HSE06 predicts that Li4CoSiO6 (space group C2) has a computed direct band gap of 2.78 eV.
r2SCAN gives Ca5Pd6P6 (space group Pmma) an average QTAIM atomic volume of Ca of 13.2 Å³, an average QTAIM atomic volume of Pd of 21.0 Å³ and an average QTAIM atomic volume of P of 21.3 Å³.
r2SCAN gives SrAu5Al (space group I-4m2) a CIELAB lightness L* of 85, an a* value of -4, a CIELAB b* of 8 and a CIELAB chroma C* of 9.
HSE06 gives K3P2 (space group C2/c) a computed direct band gap of 0.07 eV.
r2SCAN gives PdPt2Bi (space group Imma) a computed band-gap energy (incl. SOC) of 0.00 eV.
r2SCAN+rVV10 predicts that Ca5PbSe6 (space group C2/m) has a computed direct band gap of 3.00 eV and a computed band-gap energy (incl. SOC) of 2.63 eV.
r2SCAN predicts that Sc2PS (space group R-3m) has a volume of 18 Å³/atom.
r2SCAN gives V2Mo4Al3C3 (space group C2/c) a V 3d orbital occupancy per atom of 3.9, an occupied V 3d band centre relative to EF of -2.65 eV, a Mo 4d orbital occupancy per atom of 5.2, an occupied Mo 4d band centre relative to EF of -3.49 eV, an Al 3p orbital occupancy per atom of 2.2 and an occupied Al 3p band centre relative to EF of -3.64 eV.
r2SCAN+rVV10 predicts that La4AsPSe2 (space group P2/m) has a reflectivity at 450 nm of 28 %, a reflectivity at 550 nm of 24 %, a reflectivity at 633 nm of 15 % and a reflectivity at 650 nm of 14 %.
r2SCAN gives Mn3Pd3Pt2 (space group Cmmm) a net spin moment of 0.5 μ_B/atom.
r2SCAN+rVV10 gives K2AuAsI6 (space group R3) an E_f of -0.7 eV per atom.
When Rb3Bi (Fm-3m) is measured, the density is 4.27 g/cm³ (cubic, X-ray density). r2SCAN+rVV10 predicts that cubic Rb3Bi (space group Fm-3m) has a shear modulus of elasticity of 6.5 GPa, an E-modulus of 16.6 GPa, a Poisson's ratio of 0.28, a ρ of 4.40 g/cc, a bulk modulus of 12.5 GPa and an elastic anisotropy (universal index) of 4.7.
r2SCAN+rVV10 shifted to the HSE06 gap gives SrIn2As2 (space group P2/m) a long-wavelength refractive index of 3.37, an electronic contribution to the dielectric constant of 11.4, a real refractive index (589 nm) of 4.16, a Δn(λ → ∞) of 0.133, a 589 nm birefringence of 0.270 and a photon energy hν at the 1 per micron onset of direct absorption of 1.16 eV.
r2SCAN predicts that Sr2AgGa (space group P4/mmm) has an Ag 4d orbital occupancy per atom of 9.9, an occupied Ag 4d band centre relative to EF of -4.76 eV, a Ga 4s orbital occupancy per atom of 1.7, an occupied Ga 4s band centre relative to EF of -5.71 eV, a Ga 4p orbital occupancy per atom of 2.8 and an occupied Ga 4p band centre relative to EF of -1.08 eV.
r2SCAN gives Tl2Cr2TeS6 (space group C2/m) a magnetisation μ0M of 0.27 T.
r2SCAN predicts that FeRh7 (space group Fm-3m) has an ε2^inter(0.5 eV) of 187, an ε2^inter(0.75 eV) of 100, an ε2^inter(1 eV) of 81, an ε2^inter(1.25 eV) of 64, an ε2^inter(1.5 eV) of 47 and an ε2^inter(2 eV) of 31.
r2SCAN+U shifted to the HSE06 gap predicts that ScCrTaO6 (space group P42nm) has a computed absorption threshold measured from the band-gap energy of 0.01 eV, a photon energy hν at the 10 per micron onset of direct absorption of 2.15 eV, a direct optical absorption coefficient α at λ = 589 nm of 8.0 per μm and a photovoltaic efficiency limit of a 0.5 μm film from direct optical transitions of 28.0 %.
r2SCAN+rVV10 predicts that the 119Sn Mössbauer spectrum of EuSn2Br6 (space group R-3m) has a tin isomer shift referenced to SnO2 or CaSnO3 of 4.26 mm/s, a Mössbauer quadrupole splitting of tin of -0.15 mm/s, an EFG tensor eigenvalue Vzz for Sn of 1.82 ×10²¹ V/m² and an asymmetry parameter of the electric field gradient at Sn of 0.00.
r2SCAN predicts that Zr5Ru4In (space group P4/mmm) has an E_f of -0.6 eV per atom.
r2SCAN predicts that SrMg4Au2 (space group P42/mnm) has an avg. Bader charge (Sr) of 1.39 e, an avg. Bader charge (Mg) of 1.26 e and an avg. Bader charge (Au) of -3.21 e.
r2SCAN+U predicts that Li5Fe5Si7O24 (space group P1) has an E_f of -2.5 eV per atom.
r2SCAN+rVV10 gives CsCuS4 (space group P-1) an energy separation ΔE to the next valence band of 0.01 eV.
r2SCAN shifted to the HSE06 gap gives Ba2LaV3O11 (space group P21/c) a refractive index at 589 nm for light polarized along b of 1.96, a n (E ∥ c, λ = 589 nm) of 2.01 and an index of refraction for 589 nm light polarized perpendicular to the bc-plane of 2.03.
r2SCAN + SOC gives C7H4CdN4O3 (space group P21/c) a spin-orbit-induced spin splitting in the valence band of 0.00 meV, a linear spin-splitting coefficient for holes of 0.00 eV Å, a SOC-induced conduction-band spin splitting of 0.00 meV and a conduction band spin splitting parameter αc of 0.00 eV Å.